First-principles data

| Compound | Symmetry | Case | Theory | Remark | Result |
|---|---|---|---|---|---|
| Ca2In4O7N | Cm, no. 8 | close pair | DFT-HSE06 | - | computed E_LUMO − E_HOMO 1.481 eV |
| TaNb5P6 | C2, no. 5 | substitutional Sb on the P site (Sb_{P}) (site 1 of 4), 1 in 18 | r2SCAN+rVV10 | - | computed E_LUMO − E_HOMO 0.000 eV |
| In2Ga4As3Sb3 | P31m, no. 157 | - | DFT-r2SCAN | - | computed E_LUMO − E_HOMO 0.000 eV |
| CrAs2 | Pnn2, no. 34 | neutral Cu interstitial defect (Cu_{i}), 36-atom cell | optB86b-vdW | - | computed E_LUMO − E_HOMO 0.000 eV |
| ordered InP0.75As0.25 | Pm, no. 6 | substitutional Fe on the In site (Fe_{In}) (site 1 of 8), 1 in 16 | HISS | - | computed E_LUMO − E_HOMO 0.929 eV; total spin magnetic moment of the cell 5 Bohr magnetons; maximum local spin moment 3.881 Bohr magnetons |
| Pb6S5Se | Pmmm, no. 47 | substitutional As on the S site (As_{S}) (site 3 of 3), 1 in 10 | DFT (LDA) | - | computed E_LUMO − E_HOMO 0.000 eV |
| Sn4GeSi3 | Amm2 | - | SCAN+rVV10 | - | computed E_LUMO − E_HOMO 0.029 eV |
| CoPtF6 | R-3, no. 148 | substitutional Cr on the Co site (Cr_{Co}), 1 in 4 | DFT-HSE06 | - | computed E_LUMO − E_HOMO 0.000 eV; total spin magnetic moment of the cell 11 Bohr magnetons; maximum local spin moment 2.773 Bohr magnetons |
| SrSn5Te6 | C2/m, no. 12 | substitutional Al on the Sn site (Al_{Sn}) (site 3 of 3), 1 in 15 | DFT-HSE06 | - | computed E_LUMO − E_HOMO 0.000 eV |
| Li7AuN2 | Cmmm | - | PBEsol+SOC | - | computed E_LUMO − E_HOMO 0.018 eV |
| ordered Sn0.2Ge0.6Si0.2 | Cm, no. 8 | substitutional N on the Ge site (N_{Ge}) (site 1 of 6), 1 in 18 | DFT-HSE06 | doubtful: a missing or small moment may come from starting with too little spin, or none | computed E_LUMO − E_HOMO 0.000 eV |
| Ni5O8 | C2/m, no. 12 | - | optB88-vdW | not the ground state; doubtful: the moment doesn't fit the electron count, so bands are partly filled on this k-mesh | computed E_LUMO − E_HOMO 0.000 eV |
| Mo2SeTe3 | P2/m | As substituting for Se, 1 in 4 | rVV10 | - | computed E_LUMO − E_HOMO 0.000 eV |
| RuAl2 | Fddd | Se substituting for Ru, 1 in 8 | DFT-HSE06 | - | computed E_LUMO − E_HOMO 0.194 eV |
| MgPb4S2Se3 | Cm | - | r2SCAN+SOC | - | computed E_LUMO − E_HOMO 0.177 eV |
| ordered GaP0.25As0.5Sb0.25 | P-4m2, no. 115 | neutral Ga monovacancy (V_{Ga}) (next to 2 As and 2 Sb), 32-atom cell | vdW-DF-C09 | - | computed E_LUMO − E_HOMO 0.000 eV |